First-principles data

Within HSEsol, a H interstitial defect neighboring an In-for-Sn substitution (H_i–In_Sn) in tetragonal rutile stannic oxide (lowest-energy configuration for each charge state) (remark: the supercell may bias an open shell's anisotropy; not checked against measurements) is found to have a lowest diagonal component of the elastic dipole tensor in its principal axes, for charge state +1 and a Fermi level at the valence band edge (positive if it swells the crystal) of 1.0 eV, an intermediate principal value of the elastic dipole tensor (positive = expansive) for charge state +1, Fermi level at the VBM of 10.0 eV and a P1 in the +1 charge state for EF = Ev (elastic dipole principal values ordered P1 ≥ P2 ≥ P3, positive for dilatation of the crystal) of 17.0 eV.
Within B3LYP-D4/C-PCM, the second intermediate in the aqueous cleavage of the Si-N bond of SiF3-N(SiH3)2 (a cluster model of silicon nitride) by water (helped by HF) (3 further explicit waters, etchant at 1 mol/L, associative path; at this point: adduct) is found to have a Si–N distance to the leaving group of 1.952 angstrom.
Within RPBE//r²SCAN+rVV10, the reaction SiH2Cl2(g) → SiH2Cl* + Cl* (dissociative adsorption) at the two atoms of the upper terrace's last dimer (bare Si and bare Si) on otherwise H-saturated Si(001)(2×1) containing rebonded SB steps (slab model with a 4.73 nm² lateral cell) (remark: not checked against measurements) is found to have an adsorption energy of the reactant before it reacts (negative values mean binding) of 0.12 eV and an E(product) − E(separated reactants) of -1.68 eV.
solid Al2(C4H7O3)2(Me)4 (C4H7O3 has SMILES COC(=O)C(C)[O-]) (molecular solid, P21/c, 2 f.u. per primitive cell, assumed isostructural with the gallium analogue) was studied in r²SCAN+rVV10//rev-vdW-DF2 (remark: the same calculation in rev-vdW-DF2 missed its lab check on differences between like compounds; melting and decomposition are ignored), where its decimal logarithm of the saturated vapour pressure in Pa at 25 °C equals -6.8, its decimal logarithm of the saturated vapour pressure in Pa at 100 °C equals -1.6, its decimal logarithm of the saturated vapour pressure in Pa at 150 °C equals 0.9, its decimal logarithm of the saturated vapour pressure in Pa at 200 °C equals 2.8 and its temperature at which the vapour pressure of the solid reaches 1 Torr equals 454 K.
The reaction Si-CH3 + H2O → Si-OH + CH4 of one molecule with one Si-CH3 bond in hydrogenated a-SiC containing 42 atom % H (Si40C44H60 supercell) (one scissile bond of 1.85 Å picked for a low-energy TS, attacked Si centre bearing 4 C, departing C bearing 3 H and 1 Si at 105°, 111° and 116° to the scissile bond) was studied in PBE0-D3(BJ) on r²SCAN+rVV10 geometries (remark: the same calculation in r2SCAN+rVV10 missed its lab check on reaction energies; the glass is a bond-switching model), where its reaction energy ΔE (from the isolated molecule and bare glass, byproduct released as gas, negative if favorable) equals -1.19 eV.
The initial uptake of tricarbonyl(trimethylenemethane)ruthenium after the inhibitor N,N-dimethylaniline (100 Pa; a layer with a one-molecule gap in each cell wherever it stays) on clean Ru(0001) vs. amorphous SiO2 with 4.1 OH/nm² (precursor pressure at the surface 10 Pa) was studied in transition-state theory on optB88-vdW//r²SCAN+rVV10 (no better than guessing on published processes) (remark: r2SCAN+rVV10 missed its lab check on sticking probabilities; first steps on ideal surfaces, not a film's selectivity; one patch of a glass that a learned potential made; the limits are for a further step that takes 1 s or no time; the reference surface relaxed to a lower form; the slab has a lower form; this approach missed its lab check on selectivity; uptake on Ru(0001) may be too high), where its lower limit of the common logarithm of the Ru(0001)-to-SiO2 uptake-rate ratio at 250 °C equals 4.7, its lower limit of the common logarithm of the Ru(0001)-to-SiO2 uptake-rate ratio at 350 °C equals 4.8, its upper limit of log10(R_Ru(0001)/R_SiO2) for uptake at 250 °C equals 6.9 and its upper limit of log10(R_Ru(0001)/R_SiO2) for uptake at 350 °C equals 8.7.
the gas-phase reaction Co(CH2CHCH2)(CO)3 → Co(CO)3 + CH2CHCH2 was studied in PBE0-D3(BJ) (remark: not checked against measurements), where its reaction enthalpy at 298 K equals 205.0 kJ/mol and its reaction entropy change, ΔSr, at 298 K and 1 bar equals 193 J/(mol K).
Within r²SCAN on r²SCAN+rVV10 geometries, an O atom (in O2S; bonded to S, and to Si of the surface; accepting an H bond from O) of reacted SO2 (inserted into a surface Si-O bond) on amorphous SiO2 bearing 4.1 OH groups per square nanometer (adsorbate coverage of 0.69 per nm²) (remark: one small patch, and a learned potential made the glass; the surface is metastable, as it has a lower form; other products may be lower) is found to have a ground-state QTAIM charge of O of -1.42 e, a Bader charge on O in the core-hole state, including the charge of the hole of -0.82 e and a Bader electron gain ΔN of the adsorbate in response to core ionization (overestimates the transferred charge) of 0.27.
Within PW6B95-D3(BJ)//ωB97X-D3(BJ), the gas-phase reaction MoH2Cp2 + cyclo[OSiH2OSiH2] → MoH(OSiH2OSiH3)Cp2 (second reactant: a molecular model of a siloxane ring of two Si; surface modeled: silica) (remark: not checked against measurements) is found to have an enthalpy of reaction at 298 K of -26.4 kJ/mol.
Within rev-vdW-DF2, the loss of one H atom from adsorbed CH3CH(CH2)OH to the Ir(111) surface, leaving CH3C(CH2)OH* and H* (remark: this method missed its lab check) is found to have an ETS − EIS, with the adsorbed reactant as initial state of 0.45 eV.
nickel substituting for a single rhodium atom 3.3 Å beneath the silicon-terminated (011) surface of RhSi in the MnP structure (lattice parameters b < a < c) was studied in RPBE on rescaled rev-vdW-DF2 geometries (remark: the same calculation in rev-vdW-DF2 missed its lab check on pure metals), where its formation energy of substitutional Ni with respect to elemental solid Rh and ferromagnetic bulk Ni equals 0.63 eV.
the Σ59 (3 3 10)[1-10] symmetric tilt grain boundary in bcc W was studied in DFT (PBEsol) (remark: not checked against measurements), where its work of separation (W_sep) equals 5.47 J m-2.
An O atom (bonded to 2 Ga and 1 Zn; 1.83 Å from the defect) at interstitial H (charge -1; as a hydroxyl; nearest metals Ga at 2.4 Å, Zn at 2.5 Å, Zn at 2.5 Å, Zn at 2.9 Å and Ga at 3.1 Å) in amorphous InGaZnO4 of low density (5.53 g/cm³) was studied in r2SCAN meta-GGA (remark: such values missed their lab check; a learned potential made the glass; it may ionize in a larger cell; metals trap two of the electrons, and in HSE06 such forms are almost never as stable as charge +1; includes a lasting rearrangement of the glass), where its ¹⁷O quadrupole coupling constant (C_Q) equals 3.22 MHz and its quadrupolar asymmetry parameter ηQ equals 0.45.
the reaction CHOH* → HCO* + H* on Al-terminated γ-TiAl(110) was studied in rev-vdW-DF2 (remark: not checked against measurements), where its reaction energy at infinite separation of the adsorbed species equals -1.33 eV.
an isolated neutral Sr–Te atom pair (unrestricted formalism, lowest electronic state obtained) was studied in scalar-relativistic r²SCAN, where its Nα − Nβ at R = 1.4 Å equals 2, its Nα − Nβ at R = 1.5 Å equals 0.00, its Nα − Nβ at R = 1.6 Å equals 0.00, its Nα − Nβ at R = 1.8 Å equals 0.00, its Nα − Nβ at R = 2 Å equals 0.00 and its Nα − Nβ at R = 2.2 Å equals 0.00.
Within r²SCAN+rVV10, ZnEt2 adsorbed on bare TiN(100) (non-dissociative adsorption, θ = 0.56 nm⁻²) (remark: this method missed its lab check) is found to have an adsorption energy E_ads (negative = exothermic) of -1.28 eV.
Within one-shot HSE06 on r²SCAN+rVV10 orbitals and geometries, a slab model of the monoclinic Hf0.5Zr0.5O2 (-111) surface (P21/c, free-standing, 5 cation layers) (3 H2O adsorbed on each side of the slab per 44 Å² cell, alternating Hf and Zr cation planes) (remark: not checked against measurements; sensitive to the arrangement of H) is found to have an ionisation energy change ΔIE from the bare film (bulk band-edge reference, two-face average) of -1.07 eV.
Within optB88-vdW//r²SCAN+rVV10, the reaction RuO4 → RuO4* (in which the surface's Si-N bond parts) at a full inhibitor layer of butylamine (bound by BuNH2 → C4H11N*; 1.7 per nm²), less one molecule per cell, on amorphous Si3N4 with surface densities of 4.3 NH2 and 4.3 NH per nm² (1.16 nm² of surface per supercell) (remark: not checked against measurements; a lower path may exist; from a constrained structure, not a true saddle; its edge-sharing tetrahedra may be unusually reactive; one patch of a glass that a learned potential made; the adsorbed precursor is ionized, so this holds only at about one per cell; the slab has a lower form) is found to have a ΔE‡ (from the adsorbed state) of 2.58 eV.
Within r²SCAN+rVV10, initially bare Cu(110), after adsorbing 11.2 O per nm² (0.72 nm² cell) (remark: a rebuilt layer, which a real surface needn't reach; r2SCAN+rVV10's magnetism here may be an artefact) is found to have a number of back bonds broken in the simulation cell of 24.
O_i in amorphous In2O3 (at a site where it rests at charge 0 as a peroxide ion, with O bonded to In at 2.17 Å, In at 2.46 Å, In at 2.46 Å, and O bonded to In at 2.12 Å, In at 2.22 Å, Fermi level at the conduction band minimum, against ½O2) was studied in HISS (remark: a learned potential made the glass; not checked against measurements, and a related check on crystals missed; one site in one model; includes a lasting rearrangement of the glass), where its E_f (q = 0) equals 0.80 eV and its E_f (q = -2) equals -0.56 eV.
Within r²SCAN+rVV10, F-covered Al(111) at a coverage of 21.8 F atoms/nm², starting from the clean surface (periodic surface cell, 0.83 nm² in area) (remark: a rebuilt layer, which a real surface needn't reach; this method missed its lab check on level shifts) is found to have a Φ of 4.37 eV and a change in work function from the unmodified surface of 0.18 eV.
Within r²SCAN-D4//PBE0-D3(BJ), the gas-phase reaction Zr(CH3)2Cp2 → Zr(CH3)Cp2 + CH3 (remark: not checked against measurements) is found to have a reaction enthalpy at 298 K of 241.7 kJ/mol.
SiCl2OCH3 adsorbed on Si-terminated NbSi2(10-12) was studied in optB88-vdW//rev-vdW-DF2 (remark: the same calculation in rev-vdW-DF2 missed its lab check), where its formation energy with respect to gaseous CH4, H2O, SiH4, HCl and H2 equals -2.79 eV.
The reaction C6H6N* + H2 → aniline + H* at a full inhibitor layer of aniline (bound by aniline + OH* → C6H6N* + H2O; 3.6 per nm²) on wurtzite CoO(0001) with 5.7 bridging OH per nm² (a model of cobalt's native oxide) (1.40 nm² cell, gas at 10 Pa) was studied in transition-state theory on r²SCAN+rVV10 (remark: this method missed its lab check on layers' densities and losses; includes a rearrangement of the surface; the reference surface relaxed to a lower form; the surface rearranged as it relaxed), where its log10 of the net rate per site in s⁻¹ at 150 °C, for this reaction in the absence of competing ones equals -5.5, its log10 of the net rate per site in s⁻¹ at 250 °C, for this reaction in the absence of competing ones equals -3.0, its log10 of the net rate per site in s⁻¹ at 350 °C, for this reaction in the absence of competing ones equals -1.5 and its log10 of the net rate per site in s⁻¹ at 450 °C, for this reaction in the absence of competing ones equals -0.7.